Simulation summary

Ge2 Mn6 Sc1 Sn4 (space group P6/mmm) by DFT (r2SCAN) => 11 component of the elastic stiffness tensor in Voigt notation 135 GPa, 12 component of the elastic stiffness tensor in Voigt notation 21.3 GPa, 13 component of the elastic stiffness tensor in Voigt notation 37.3 GPa, 33 component of the elastic stiffness tensor in Voigt notation 204 GPa, 44 component of the elastic stiffness tensor in Voigt notation 53.4 GPa
inverse Heusler Fe2CoSi (space group F-43m) by DFT (r2SCAN) => 11 component of the elastic stiffness tensor in Voigt notation 301 GPa, 12 component of the elastic stiffness tensor in Voigt notation 176 GPa, 44 component of the elastic stiffness tensor in Voigt notation 166 GPa
Nb1 Pt6 Sc1 (space group P4/mmm) by DFT (r2SCAN) => 11 component of the elastic stiffness tensor in Voigt notation 362 GPa, 12 component of the elastic stiffness tensor in Voigt notation 186 GPa, 13 component of the elastic stiffness tensor in Voigt notation 183 GPa, 33 component of the elastic stiffness tensor in Voigt notation 356 GPa, 44 component of the elastic stiffness tensor in Voigt notation 134 GPa, 66 component of the elastic stiffness tensor in Voigt notation 139 GPa
O4 V1 Zn2 (space group C2/m) by r2SCAN+U => 11 component of the elastic stiffness tensor in Voigt notation 204 GPa, 12 component of the elastic stiffness tensor in Voigt notation 49.5 GPa, 13 component of the elastic stiffness tensor in Voigt notation 88.2 GPa, 22 component of the elastic stiffness tensor in Voigt notation 266 GPa, 23 component of the elastic stiffness tensor in Voigt notation 77.0 GPa, 33 component of the elastic stiffness tensor in Voigt notation 198 GPa
Hf1 Pt1 Zr1 (space group Pnma) by DFT (r2SCAN) => 44 component of the elastic stiffness tensor in Voigt notation 55.5 GPa, 55 component of the elastic stiffness tensor in Voigt notation 46.3 GPa, 66 component of the elastic stiffness tensor in Voigt notation 64.9 GPa
Ti5TaFe6 (space group Cmmm) by DFT (r2SCAN) => 44 component of the elastic stiffness tensor in Voigt notation 84.0 GPa, 55 component of the elastic stiffness tensor in Voigt notation 83.8 GPa, 66 component of the elastic stiffness tensor in Voigt notation 94.8 GPa
Fe5Ir (space group P4/mmm) by DFT (r2SCAN) => 11 component of the elastic stiffness tensor in Voigt notation 281 GPa, 12 component of the elastic stiffness tensor in Voigt notation 149 GPa, 13 component of the elastic stiffness tensor in Voigt notation 169 GPa, 33 component of the elastic stiffness tensor in Voigt notation 284 GPa, 44 component of the elastic stiffness tensor in Voigt notation 112 GPa, 66 component of the elastic stiffness tensor in Voigt notation 129 GPa
Sr3Sc(BO3)3 (space group R-3) by DFT (r2SCAN) => 11 component of the elastic stiffness tensor in Voigt notation 140 GPa, 12 component of the elastic stiffness tensor in Voigt notation 51.1 GPa, 13 component of the elastic stiffness tensor in Voigt notation 55.8 GPa, 33 component of the elastic stiffness tensor in Voigt notation 197 GPa, 44 component of the elastic stiffness tensor in Voigt notation 50.5 GPa, 14 component of the elastic stiffness tensor in Voigt notation -1.4 GPa
Hf1 N6 Ta3 (space group P2_1/m) by DFT (r2SCAN) => 46 component of the elastic stiffness tensor in Voigt notation 5.1 GPa
Ba3Au3Zn (space group C2/m) by DFT (r2SCAN) => 46 component of the elastic stiffness tensor in Voigt notation 1.9 GPa
Nb1 Pd6 Pt2 (space group C2/m) by DFT (r2SCAN) => 46 component of the elastic stiffness tensor in Voigt notation -1.0 GPa
Ag2 Ga1 Mg1 Te4 (space group I-4) by r2SCAN+rVV10 => 16 component of the elastic stiffness tensor in Voigt notation 0.1 GPa
Br6 In1 Pb1 Sc1 (space group P312) by r2SCAN+rVV10 => 11 component of the elastic stiffness tensor in Voigt notation 32.0 GPa, 12 component of the elastic stiffness tensor in Voigt notation 24.7 GPa, 13 component of the elastic stiffness tensor in Voigt notation 13.5 GPa, 33 component of the elastic stiffness tensor in Voigt notation 18.7 GPa, 44 component of the elastic stiffness tensor in Voigt notation 7.0 GPa, 15 component of the elastic stiffness tensor in Voigt notation -3.2 GPa
C9H16DyNaO9 (space group P-1) by r2SCAN+rVV10 => 45 component of the elastic stiffness tensor in Voigt notation -1.4 GPa, 46 component of the elastic stiffness tensor in Voigt notation -1.9 GPa, 56 component of the elastic stiffness tensor in Voigt notation 1.6 GPa
Mg1 Mn1 O5 Si1 (space group P-1) by r2SCAN+U => 45 component of the elastic stiffness tensor in Voigt notation 6.4 GPa, 46 component of the elastic stiffness tensor in Voigt notation 14.9 GPa, 56 component of the elastic stiffness tensor in Voigt notation 18.7 GPa
B3 Ca1 W1 (space group P2_1/m) by DFT (r2SCAN) => 11 component of the elastic stiffness tensor in Voigt notation 384 GPa, 12 component of the elastic stiffness tensor in Voigt notation 48.3 GPa, 13 component of the elastic stiffness tensor in Voigt notation 106 GPa, 22 component of the elastic stiffness tensor in Voigt notation 475 GPa, 23 component of the elastic stiffness tensor in Voigt notation 93.1 GPa, 33 component of the elastic stiffness tensor in Voigt notation 369 GPa
Sb1 Se6 Sn3 (space group P2_1/m) by r2SCAN+rVV10 => 46 component of the elastic stiffness tensor in Voigt notation 7.4 GPa
Sb3 Zn1 Zr2 (space group P-4m2) by DFT (r2SCAN) => 11 component of the elastic stiffness tensor in Voigt notation 162 GPa, 12 component of the elastic stiffness tensor in Voigt notation 61.2 GPa, 13 component of the elastic stiffness tensor in Voigt notation 58.1 GPa, 33 component of the elastic stiffness tensor in Voigt notation 166 GPa, 44 component of the elastic stiffness tensor in Voigt notation 41.9 GPa, 66 component of the elastic stiffness tensor in Voigt notation 90.5 GPa
As4 Hf1 Pd4 Ti2 (space group Pm) by DFT (r2SCAN) => 11 component of the elastic stiffness tensor in Voigt notation 175 GPa, 12 component of the elastic stiffness tensor in Voigt notation 106 GPa, 13 component of the elastic stiffness tensor in Voigt notation 95.6 GPa, 22 component of the elastic stiffness tensor in Voigt notation 196 GPa, 23 component of the elastic stiffness tensor in Voigt notation 119 GPa, 33 component of the elastic stiffness tensor in Voigt notation 247 GPa
Cr2 O8 Sn1 Te1 (space group Cmmm) by r2SCAN+U => 11 component of the elastic stiffness tensor in Voigt notation 500 GPa, 12 component of the elastic stiffness tensor in Voigt notation 18.8 GPa, 13 component of the elastic stiffness tensor in Voigt notation 155 GPa, 22 component of the elastic stiffness tensor in Voigt notation 396 GPa, 23 component of the elastic stiffness tensor in Voigt notation 134 GPa, 33 component of the elastic stiffness tensor in Voigt notation 461 GPa
caesium hexafluorobismuthate (space group R-3) by DFT (r2SCAN) => 15 component of the elastic stiffness tensor in Voigt notation -0.6 GPa
Ba2 Bi2 Mg1 (space group Cmc2_1) by r2SCAN+rVV10 => 44 component of the elastic stiffness tensor in Voigt notation 13.4 GPa, 55 component of the elastic stiffness tensor in Voigt notation 23.5 GPa, 66 component of the elastic stiffness tensor in Voigt notation 25.8 GPa
P1 Pt2 (space group Cmc2_1) by DFT (r2SCAN) => 44 component of the elastic stiffness tensor in Voigt notation 28.5 GPa, 55 component of the elastic stiffness tensor in Voigt notation 58.3 GPa, 66 component of the elastic stiffness tensor in Voigt notation 70.0 GPa
Cu2 Rh3 Y1 (space group P6/mmm) by DFT (r2SCAN) => 11 component of the elastic stiffness tensor in Voigt notation 255 GPa, 12 component of the elastic stiffness tensor in Voigt notation 137 GPa, 13 component of the elastic stiffness tensor in Voigt notation 113 GPa, 33 component of the elastic stiffness tensor in Voigt notation 264 GPa, 44 component of the elastic stiffness tensor in Voigt notation 70.3 GPa
Mg3 Ni1 O4 (space group Cmmm) by r2SCAN+U => 11 component of the elastic stiffness tensor in Voigt notation 354 GPa, 12 component of the elastic stiffness tensor in Voigt notation 100 GPa, 13 component of the elastic stiffness tensor in Voigt notation 75.8 GPa, 22 component of the elastic stiffness tensor in Voigt notation 332 GPa, 23 component of the elastic stiffness tensor in Voigt notation 101 GPa, 33 component of the elastic stiffness tensor in Voigt notation 358 GPa
Mn1 O7 P2 (space group P-1) by r2SCAN+U => 11 component of the elastic stiffness tensor in Voigt notation 194 GPa, 12 component of the elastic stiffness tensor in Voigt notation 45.9 GPa, 13 component of the elastic stiffness tensor in Voigt notation 52.5 GPa, 22 component of the elastic stiffness tensor in Voigt notation 135 GPa, 23 component of the elastic stiffness tensor in Voigt notation 74.2 GPa, 33 component of the elastic stiffness tensor in Voigt notation 130 GPa
C10H8ClCuN2S (space group P-1) by r2SCAN+rVV10 => 24 component of the elastic stiffness tensor in Voigt notation 2.4 GPa, 25 component of the elastic stiffness tensor in Voigt notation 4.3 GPa, 26 component of the elastic stiffness tensor in Voigt notation 5.4 GPa, 34 component of the elastic stiffness tensor in Voigt notation -4.3 GPa, 35 component of the elastic stiffness tensor in Voigt notation 0.3 GPa, 36 component of the elastic stiffness tensor in Voigt notation -1.2 GPa
Ca2YZn4Si4 (space group Immm) by DFT (r2SCAN) => 44 component of the elastic stiffness tensor in Voigt notation 64.0 GPa, 55 component of the elastic stiffness tensor in Voigt notation 54.7 GPa, 66 component of the elastic stiffness tensor in Voigt notation 47.6 GPa
Ga2 S1 Zr4 (space group C2/m) by DFT (r2SCAN) => 11 component of the elastic stiffness tensor in Voigt notation 142 GPa, 12 component of the elastic stiffness tensor in Voigt notation 120 GPa, 13 component of the elastic stiffness tensor in Voigt notation 75.6 GPa, 22 component of the elastic stiffness tensor in Voigt notation 178 GPa, 23 component of the elastic stiffness tensor in Voigt notation 89.5 GPa, 33 component of the elastic stiffness tensor in Voigt notation 245 GPa
Sr3Pt4In4 (space group Immm) by DFT (r2SCAN) => 44 component of the elastic stiffness tensor in Voigt notation 22.1 GPa, 55 component of the elastic stiffness tensor in Voigt notation 20.8 GPa, 66 component of the elastic stiffness tensor in Voigt notation 56.6 GPa
Hf1 Mn2 Ti1 (space group P4/mmm) by DFT (r2SCAN) => 11 component of the elastic stiffness tensor in Voigt notation 113 GPa, 12 component of the elastic stiffness tensor in Voigt notation 41.1 GPa, 13 component of the elastic stiffness tensor in Voigt notation 69.3 GPa, 33 component of the elastic stiffness tensor in Voigt notation 121 GPa, 44 component of the elastic stiffness tensor in Voigt notation 51.9 GPa, 66 component of the elastic stiffness tensor in Voigt notation 52.9 GPa
P1 S5 Y6 (space group C2/m) by DFT (r2SCAN) => 46 component of the elastic stiffness tensor in Voigt notation 31.2 GPa